1. bare Pnma-NiSi(010) (shortest cell edge along b), surface Ni atom (bonded to H and 5 Si, and to Si of the adsorbate; 0.2 Å above the adsorbate-free surface's top heavy atom) beside intact adsorbed SiH3(NiPr2), surface coverage 0.89 nm⁻²: r²SCAN+rVV10 (remark: the thin slab distorts; the surface is metastable, as it has a lower form) Ni-H bond distance 1.60 angstrom, smallest bond length d(Ni–Si) 2.37 angstrom, Ni-Si bond length (max) 2.60 angstrom, Ni–Si bond length to the adsorbate 2.30 angstrom
2. bare, unpassivated (110) NiAl, surface Ni atom (bonded to H, 6 Al and 4 Ni; 0.2 Å below the adsorbate-free surface's top heavy atom; one of 2 alike) beside reacted HI (split into I (on Al and Ni) and H (on Ni)), surface coverage 1.08 nm⁻²: r²SCAN+rVV10 (remark: other products may be lower) Ni-H bond distance 1.69 angstrom, smallest bond length d(Ni–Al) 2.41 angstrom, Ni-Al bond length (max) 2.53 angstrom, min. Ni-Ni bond distance 2.72 angstrom, longest Ni–Ni bond length 2.91 angstrom